[optB88-vdW//r2SCAN+rVV10] amorphous Si3N4 with 4.3 NH2 and 4.3 NH per nm², reaction Ru(tmm)(CO)3 → Ru(tmm)(CO)2* + CO (Ru(tmm)(CO)3 = tricarbonyl(trimethylenemethane)ruthenium) at a full inhibitor layer of acetylacetone (enol) (bound by Hacac + NH2* → C5H7O2* + NH3; 3.4 per nm²), less one molecule per cell,, 1.16 nm² cell (remark: not checked against measurements; from a constrained structure, not a true saddle; its edge-sharing tetrahedra may be unusually reactive; one patch of a glass that a learned potential made; the slab has a lower form): energy of the transition state with respect to the separated reactants = 0.92 eV, activation energy from the adsorbed state = 1.83 eV, ETS(inhibited) − ETS(uninhibited), each at its best site = 0.22 eV
[optB88-vdW//r2SCAN+rVV10] bare W(110) surface, reaction Hf(NMe2)4 → C8H23HfN4* + H* (by C-H scission; Hf(NMe2)4 = tetrakis(dimethylamido)hafnium) at a full inhibitor layer of 1,3-diisopropylimidazol-2-ylidene (bound by IiPr → C9H15N2* + ½ H2; 1.3 per nm²), less one molecule per cell,, surface cell area 1.48 nm² (remark: not checked against measurements; an unconfirmed saddle; its electronic state is in doubt): energy of the transition state with respect to the separated reactants = -2.07 eV, activation energy from the adsorbed state = 0.41 eV, ETS(inhibited) − ETS(uninhibited), each at its best site = 0.85 eV
[optB88-vdW//r2SCAN+rVV10] a-SiO2 with a surface OH coverage of 4.1 per nm², reaction O-H* + Ru(cymene)(chd) → O-Ru(cymene)(chd·H)* (Ru(cymene)(chd) = (1,3-cyclohexadiene)(p-cymene)ruthenium) at a full inhibitor layer of bis(dimethylamino)dimethylsilane (bound by SiMe2(NMe2)2 + H* → SiC4H12N* + C2H7N; 2.1 per nm²), less one molecule per cell,, surface cell area 1.45 nm² (remark: not checked against measurements; one patch of a glass that a learned potential made; the reference layer relaxed to a lower form; the slab has a lower form): energy of the transition state with respect to the separated reactants = -0.51 eV, activation energy from the adsorbed state = 0.78 eV, ETS(inhibited) − ETS(uninhibited), each at its best site = 0.47 eV, ΔE, separated reactants → adsorbed products = -0.72 eV
[HSE06-D3(BJ)//r2SCAN+rVV10] amorphous Al2O3 with 7.2 OH per nm², reaction O-H* + MoCl5 → O-MoCl4* + HCl at a full inhibitor layer of methanesulfonic acid (bound by MeSO3H + OH* → CH3SO3* + H2O; 3.6 per nm²), less one molecule per cell,, 1.11 nm² cell (remark: not checked against measurements; one patch of a glass that a learned potential made; the slab has a lower form): energy of the transition state with respect to the separated reactants = -0.33 eV, activation energy from the adsorbed state = 0.81 eV, ETS(inhibited) − ETS(uninhibited), each at its best site = 1.12 eV, overall reaction energy, separated reactants to separated products = -0.83 eV
[rev-vdW-DF2//r2SCAN+rVV10] bare Ru(0001), reaction Hf(MeCp)2Me(OMe) → Hf(MeCp)2(OMe)* + Me* (Hf(MeCp)2Me(OMe) = methoxo(methyl)bis(methylcyclopentadienyl)hafnium) at a full inhibitor layer of acetylacetone (enol) (bound by Hacac → C5H7O2* + ½ H2; 2.5 per nm²), 1.57 nm² cell (remark: not checked against measurements; from a constrained structure, not a true saddle): energy of the transition state with respect to the separated reactants = 0.25 eV, activation energy from the adsorbed state = 1.11 eV, ETS(inhibited) − ETS(uninhibited), each at its best site = 1.45 eV